Simulation summary

| formula | symmetry | experiment | functional | formation energy per atom [eV/atom] |
|---|---|---|---|---|
| IrBa3N3 | P6_3/m | - | DFT (PBEsol) | -0.55 |
| Pb2HgP2 | P-3m1 | - | DFT (r2SCAN) | 0.02 |
| NaRbTe | P4/nmm | - | HSE06+D3 | -1.18 |
| BeLi2Cl4 | R-3 | BeLi2Cl4 (phase not stated): formation enthalpy = -1320 kJ/mol (298 K) | DFT (r2SCAN) | -1.88 |
| ordered Cs0.5K0.5MoS3 | P1 | - | DFT (r2SCAN) | -1.01 |
| GaAuPo2 | I-42d | - | r2SCAN+rVV10 | -0.03 |
| Mo6TlS8 | R-3 | - | DFT (r2SCAN) | -0.77 |
| monoclinic HfO2 | - | formation enthalpy = -1144.7 kJ/mol (monoclinic, 298 K) | r2SCAN+rVV10 | -3.86 |
| Zn2CsAsTe | I4mm | - | DFT (r2SCAN) | -0.66 |
| TlZr2C MAX phase | - | - | DFT (r2SCAN) | -0.75 |
| AlCe3N | Pm-3m | - | DFT (PBEsol) | -0.73 |
| K2CuBAs2 | Cmcm | - | DFT (r2SCAN) | -0.23 |